Compound & Space group & System & Method & Result & observed \\
\hline
zinc-blende ZnS & F-43m & -1% biaxial strain in the (111) plane & WC & lowest q = 0 optical phonon frequency ν_opt (minus sign if imaginary) 288.7 cm⁻¹ & - \\
β-cristobalite SiO2 & #122 & +0.5% biaxial strain parallel to (001) & DFT (PBE) & lowest q = 0 optical phonon frequency ν_opt (minus sign if imaginary) 117.0 cm⁻¹; ⟨ε∞⟩ 2.190; polarization-averaged long-wavelength refractive index 1.480; optical anisotropy Δn (ne − no) 0.001 & unstrained SiO2 (amorphous): electronic permittivity 2.1; unstrained SiO2 (quartz, P3121): refractive index 1.553 (at 589.3 nm, 293 K), size of the birefringence 0.0087 (single crystal, at 1053 nm) \\
tetragonal MoWO6 & #99 & - & r2SCAN meta-GGA & lowest q = 0 optical phonon frequency ν_opt (minus sign if imaginary) -228.8 cm⁻¹ & - \\
tetragonal SnSi3Ge4 & #121 & +3.6% shear deformation between [001] and [110] & DFT (PBEsol) & lowest q = 0 optical phonon frequency ν_opt (minus sign if imaginary) 75.18 cm⁻¹ & - \\
orthorhombic Pt2Ti2GeSi & #31 & - & MACE-MPA-0 (machine-learned potential) & lowest q = 0 optical phonon frequency ν_opt (minus sign if imaginary) 72.02 cm⁻¹ & - \\
hexagonal CuMgO2 & #187 & - & MACE-MPA-0 (machine-learned potential) & lowest q = 0 optical phonon frequency ν_opt (minus sign if imaginary) 172.2 cm⁻¹ & - \\
2H-CuGaO2 & P63/mmc & +3% biaxial strain in the (0001) plane & DFT (PBEsol) & lowest q = 0 optical phonon frequency ν_opt (minus sign if imaginary) 50.79 cm⁻¹ & - \\
tetragonal Zn4PbS5 & #119 & - & DFT-LDA & lowest q = 0 optical phonon frequency ν_opt (minus sign if imaginary) -25.79 cm⁻¹ & - \\